Simulation summary

Within r2SCAN, tetragonal Cu<sub>2</sub>NNa (space group #123) (remark: doubtful: the cell and its end members may not have kept one structure) is found to have an energy of mixing from Cu3N and Na3N in the Pm-3m structure of -179.7 meV/atom.